At the GGA-PBEsol level, rhombohedral iron palladium (11-20) (R-3m) (5.4 Å thick) (remark: doubtful: it includes the strain energy of another functional's geometry) shows a surface energy of 2.17 J/m2.
At the GGA-PBE level, Zn3CdTe2Se2 (Fmm2) shows a volume of 28.0 Å³/atom.
At the PW91 level, rhombohedral InGaNSb (11-20) (R3m) (7.8 Å thick) shows a surface energy of 0.30 J/m2.
According to r²SCAN, a neutral C vacancy in InC (Fm-3m) (32-atom cell) has a density of states within about 0.4 eV of the Fermi level of 0.486 states/eV per atom.
According to HSE06@PBE, beta-trisilicon tetranitride (0001) (7.3 Å thick) has a computed band gap of 3.36 eV. Measurements on bulk Si3N4 (amorphous) find a band gap of 5.0 eV (298 K).
According to SevenNet-0 (machine-learned potential), a neutral Al vacancy (12-fold site) in AgCuAl3 (P3m1) (30-atom cell, from the pure elements) has a formation energy of 0.06 eV.
According to HSE06@PBE, a (110) film of disilicon dinitride oxide (about 9 Å thick, with antimony in place of the outermost nitrogen) has a computed smallest direct gap of 2.428 eV.
At the PBEsol+D3(BJ) level, a neutral missing Se atom (V_Se) in orthorhombic ordered Cd0.5Hg0.5Se0.5Te0.5 (Pmm2) (32 atoms per supercell) shows a computed widest gap near the Fermi level of 0.568 eV and a computed gap between filled and empty levels of 0.568 eV.
At the HSE06@PBE level, tetragonal ordered Al0.5In0.5N (P4/mmm) shows a computed band gap of 2.40 eV. Measurements on Al0.5In0.5N (alloy, wurtzite, P63mc) find an optical gap of 2.56 eV (film, sputtered on sapphire, degenerate n-type 10^20-10^21 cm-3, Burstein-Moss shifted).
According to HSE, cubic calcium difluoride (111) (Fm-3m) (15.6 Å thick) has an electron affinity of 1.08 eV.
At the GGA-PBEsol level, orthorhombic Ba4ZrSnTi2O12 (Pmm2) (remark: doubtful) shows a hole mass (harmonic mean over directions) of 1.158 m_e.
According to GGA-PBEsol, alpha-zirconium (11-20) (9.6 Å thick) has a work function of 3.18 eV. Measurements on Zr (P63/mmc) find a work function of 4.21 eV (polycrystal, thermionic).
At the vdW-DF-cx level, ZnWO4 (C2/c) shows a computed smallest direct gap of 3.290 eV.
At the HSE06@PBE level, a sheet of GeS2 (P42/nmc) (4 layers) shows a computed band gap of 2.21 eV. In experiments on bulk GeS2 (phase not stated), the band gap is 3.4 eV.
According to GGA-PBEsol, substitutional F on the O site (F_O) (site 1 of 6) in monoclinic MgI2O6 (P2_1) (8.33% F substitution) has a computed widest gap near the Fermi level of 1.400 eV and a computed gap between filled and empty levels of 0.516 eV.
At the DFT-LDA level, the (001) surface of MnP-type PdSi (Pnma) (12.2 Å film) shows a work function of 4.78 eV.
At the SevenNet-0 (machine-learned potential) level, tetragonal YScInN3 (I4mm) shows a bulk modulus of 163 GPa.
According to r²SCAN, substitutional N on the S site (N_S) (next to 1 Mo and 2 Re) in orthorhombic MoReS2Te2 (Imm2) (25% N substitution) has a lattice constant a of 6.999 Å, a lattice constant b of 7.281 Å, a lattice constant c of 10.27 Å, a mean distance from the doped site to its 3 nearest neighbours of 1.997 Å and a change in volume per atom of -1.677 %.
At the GGA-PBEsol level, substitutional Na on the Li site (Na_Li) in orthorhombic LiCo2O4 (Imma) (1 out of 4) shows a substitution energy of 1.43 eV.
At the WC level, a sheet of hexagonal tantalum(IV) selenide (P6_3/mmc) (5-layer slab) shows a density of states at the Fermi level of 0.921 states/eV per atom.
According to PET-OMAD-S (machine-learned potential), orthorhombic MgAg2 (001) (Cmcm) (7.1 Å thick) has a surface energy of 0.89 J/m2.
According to PBE+D3(BJ), ZrTe2 (P-3m1) has a density of states within about 0.4 eV of the Fermi level of 0.358 states/eV per atom.
According to PBE+D3(BJ), a neutral missing S atom (V_S) in trigonal NbMoSSe3 (P3m1) (24 atoms per supercell) (remark: doubtful: the average over energy may be far from the value at the Fermi level itself, and can even change the other way) has a density of states within about 0.4 eV of the Fermi level of 0.515 states/eV per atom.
According to BLYP, monoclinic ordered Hf0.5Zr0.5WN2O2 (Cm) has an electron effective mass of 0.66 m_e.
At the GGA-PBE level, the (11-20) surface of ZnGeCSe (R3m) (7.1 Å film) shows a mean distance to the nearest neighbour of 2.075 Å, a distance between the film's outermost nuclei of 6.459 Å and a shortest distance between two atoms of 1.894 Å.
At the GGA-PBEsol level, a (111) film of niobium-three-tin (about 7 Å thick, with gallium in place of the outermost tin) shows a computed band gap of 0.00 eV.
At the GGA-PBEsol level, a neutral missing Se atom (V_Se) in wurtzite zinc monoselenide (supercell of 36 atoms, under selenium-rich conditions) shows a formation energy of 3.52 eV.
According to HSE06@PBE, the (110) surface of Cs2RbI3 (I4/mmm) (15.1 Å film) has a computed band gap of 4.84 eV.
According to GGA-PBE, monoclinic copper indium ditelluride (010) (C2/m) (4.1 Å thick) has a surface energy of 0.07 J/m2.
At the PBE+D3(BJ) level, a sheet of 3R-tungsten(IV) sulfide (R3m) (1L) shows a cleavage energy of 0.55 J/m2.
At the r²SCAN level, monoclinic ordered Cd0.75Zn0.25O (C2/m) shows a formation energy of -1.29 eV/atom.
According to GGA-PBE, a neutral missing Sb atom (V_Sb) (site 4 of 4) in trigonal Al3AsSb2 (P3m1) (relative to the pure elements, supercell of 36 atoms) (remark: doubtful: it includes the strain energy of another functional's geometry) has a formation energy of 2.93 eV.